First-principles data

With r2SCAN meta-GGA, we obtain for Sn8NiSr2 (P4/mmm, tetragonal) a R(450 nm) of 72 %, a R(550 nm) of 76 %, a R(633 nm) of 76 % and a R(650 nm) of 76 %. Calculations on Ru2CaGe2 (I4/mmm, tetragonal) with r2SCAN meta-GGA yield a R(450 nm) of 39 %, a R(550 nm) of 44 %, a R(633 nm) of 44 % and a R(650 nm) of 44 %. With r2SCAN meta-GGA, we obtain for IrNi3 (I4/mmm, tetragonal) a R(450 nm) of 66 %, a R(550 nm) of 68 %, a R(633 nm) of 70 % and a R(650 nm) of 70 %. Calculations on Cu3MgSc4 (Pmmm, orthorhombic) with r2SCAN meta-GGA yield a R(450 nm) of 40 %, a R(550 nm) of 44 %, a R(633 nm) of 48 % and a R(650 nm) of 48 %. Calculations on WPd7 (I4/mmm) with r2SCAN meta-GGA yield a R(450 nm) of 64 %, a R(550 nm) of 64 %, a R(633 nm) of 69 % and a R(650 nm) of 69 %. With r2SCAN meta-GGA, we obtain for In4Pt4La (P63/mmc, hexagonal) a R(450 nm) of 48 %, a R(550 nm) of 50 %, a R(633 nm) of 55 % and a R(650 nm) of 57 %. With r2SCAN+rVV10, we obtain for Y4SbTe7 (P-4m2, tetragonal) a R(450 nm) of 37 %, a R(550 nm) of 29 %, a R(633 nm) of 29 % and a R(650 nm) of 31 %. Calculations on antiperovskite Y3TlC (Pm-3m) with r2SCAN meta-GGA yield a R(450 nm) of 48 %, a R(550 nm) of 43 %, a R(633 nm) of 46 % and a R(650 nm) of 47 %. Calculations on Cu2Au2Zn7 (C2/m) with r2SCAN meta-GGA yield a R(450 nm) of 69 %, a R(550 nm) of 66 %, a R(633 nm) of 68 % and a R(650 nm) of 68 %. Calculations on CaRhIrGa2 (I-4m2) with r2SCAN meta-GGA yield a R(450 nm) of 50 %, a R(550 nm) of 52 %, a R(633 nm) of 56 % and a R(650 nm) of 57 %. With r2SCAN meta-GGA, we obtain for Al2IrCo (Fm-3m, cubic) a R(450 nm) of 45 %, a R(550 nm) of 47 %, a R(633 nm) of 52 % and a R(650 nm) of 54 %. Calculations on AuBaSe2 (P4mm, tetragonal) with r2SCAN+rVV10 yield a R(450 nm) of 28 %, a R(550 nm) of 37 %, a R(633 nm) of 36 % and a R(650 nm) of 35 %.